Within MACE-MPA-0 (machine-learned potential), In5NP4 (space group R3m) is found to have a G_H of 28.46 GPa, an E_Hill of 75.36 GPa, an elastic modulus C11 of 113.7 GPa, an elastic modulus C12 of 50.77 GPa, an elastic modulus C13 of 45.90 GPa and an elastic modulus C33 of 129.6 GPa.
Within MACE-MPA-0 (machine-learned potential), CuCo7 (space group P4/mmm, #123) is found to have a G_H of 93.50 GPa, an E_Hill of 241.1 GPa, an elastic modulus C11 of 336.6 GPa, an elastic modulus C12 of 76.55 GPa, an elastic modulus C13 of 155.1 GPa and an elastic modulus C33 of 269.5 GPa.